{"formula": "CuF6Zr(0 0 1) surface", "sg": "No. 12", "case": "8.3 Å slab", "xc": "PBEsol+DMFT", "maximum PM-phase persistent d-shell moment [μB]": 0.974, "maximum instantaneous local moment of a d shell [μB]": 0.990}
{"formula": "As2GaIn(11-20) surface", "sg": "No. 166", "case": "7.7 Å slab", "xc": "PBEsol", "surface energy γ [J/m^2]": 0.56}
{"formula": "Ba4GeSi3Sr4", "sg": "No. 215", "xc": "r²SCAN-L", "remark": "doubtful: it includes the strain energy of another functional's geometry", "E_f [eV/atom]": -0.44}
{"formula": "C5HfNbTi3", "sg": "No. 160", "case": "W_Ti (site 3 of 3), 1 out of 12", "xc": "PBEsol", "energy of substitution [eV]": 1.44}
{"formula": "MoS3TaTe", "sg": "No. 10", "case": "In_Mo, 1 out of 4", "xc": "r²SCAN+D3(BJ)", "energy of substitution [eV]": 3.07}
{"formula": "Pb6S2Se3Te", "sg": "P-1", "xc": "HSE06", "theoretical maximum bandgap in the neighbourhood of the Fermi energy [eV]": 0.727, "theoretical energy gap between occupied and unoccupied states [eV]": 0.727}
{"formula": "Ru3Y3Zn8", "sg": "No. 12", "case": "Mn_Ru (8-fold site), 1 out of 6", "xc": "HSE06", "energy of substitution [eV]": -0.27}
{"formula": "Sc2Pd3Au4", "sg": "C2/m", "xc": "HSE06", "E_f [eV/atom]": -0.77}
{"formula": "CoC6N6H3", "sg": "P-31m", "case": "neutral Li interstitial, 32-atom cell", "xc": "HSE06", "theoretical maximum bandgap in the neighbourhood of the Fermi energy [eV]": 3.184, "theoretical energy gap between occupied and unoccupied states [eV]": 2.488, "total spin moment ms of the cell [μB]": 1, "largest single-site spin moment (m_max) [μB]": 0.807}
{"formula": "K2Li2SnTe4", "sg": "No. 42", "xc": "MACE-MPA-0+D3(BJ) (machine-learned potential)", "remark": "without LO-TO splitting", "ω_max(Γ) [cm^-1]": 353}
{"formula": "PtRu(1 1 0) surface", "sg": "No. 123", "case": "7.6 Å slab", "xc": "WC+SOC", "density of states within about 0.2 eV of the Fermi energy [states/eV per atom]": 1.517}
{"formula": "Ge3La2SnZn4", "sg": "No. 115", "case": "neutral Va_Ge (5-fold site), 30-atom supercell", "xc": "rev-vdW-DF2", "density of states within about 0.4 eV of the Fermi energy [states/eV per atom]": 0.327}
{"formula": "C2OZr4", "sg": "No. 2", "case": "N_C, 1 out of 10", "xc": "r2SCAN", "density of states within about 0.4 eV of the Fermi energy [states/eV per atom]": 0.336}
{"formula": "LaIrPtSi2", "sg": "P4/nmm", "case": "(100) surface, 4.2 Å film", "xc": "N12-SX", "remark": "doubtful: it includes the strain energy of another functional's geometry", "surface energy γ [J/m^2]": 1.96}
{"formula": "Sn6SiO8", "sg": "F-43m", "xc": "DD-r²SCANH", "theoretical maximum bandgap in the neighbourhood of the Fermi energy [eV]": 2.810, "theoretical energy gap between occupied and unoccupied states [eV]": 2.810}
{"formula": "CoFe5MnNi5", "sg": "No. 8", "xc": "PET-OMat-S (machine-learned potential)", "average volume per atom [Å^3/atom]": 11.2}